Computed values

We ran HISS on tetragonal Sc-Zn-Al compound Sc3ZnAl2(101) [P4/mmm] (12.5-Å-thick slab) and found that its work function is 3.82 eV.
When monoclinic In5GaP4Sb2 [Cm] is calculated with HSE12s+SOC, the calculated widest gap near the Fermi level is 0.247 eV and the calculated gap between filled and empty levels is 0.247 eV.
When triclinic Bi2CN17 [P1] (pair arrangement: intermediate) is calculated with HSE06+D3(BJ), the calculated widest gap near the Fermi level is 1.863 eV, the calculated gap between filled and empty levels is 1.863 eV, the net spin moment of the cell is 2 μB and the largest spin moment on one atom is 0.389 μB.
When a S atom occupying an O lattice site (S_O) in cubic Cs2KIrO6 (cesium potassium iridium oxide) [Fm-3m] (1/24 substitution) is calculated with r2SCAN50 (remark: doubtful), the calculated widest gap near the Fermi level is 2.542 eV.